First-principles data

- SiO₂(101) (α-cristobalite, 4.9 NH₂/nm²), band of the antisymmetric Si-C stretch of CH3 bonded to Si (mixed with the rock of CH3 bonded to Si; motion of the slab's own bonds; the lower in wavenumber of 2 such; one mode per cell) at the reacting site after the step N-H* + SiMe3(NMe2) → N-SiMe3* + HNMe2, supercell cross-section 1.6 nm²: r²SCAN+rVV10 (remark: such values missed their lab check in r2SCAN+rVV10; one of several forms of this termination; the product may have lower forms; less sure, as it couples to atoms that were held) ν̃_harm 681 cm⁻¹